DFT results

rMS-RPBEl gives a neutral Al self-interstitial (Al_{i}) in Al7P2As3Sb2 in R3m (56-atom cell, chemical potentials of the pure elements) (remark: doubtful: it includes the strain energy of another functional's geometry) a formation energy E_f of 2.87 eV.
r²SCAN+SOC predicts that a neutral vanadium-on-Zr antisite defect in intermetallic Zr2V3Pt in P63/mmc (36-atom cell, chemical potentials of the pure elements) (remark: doubtful: it includes the strain energy of another functional's geometry) has a formation energy E_f of 1.17 eV.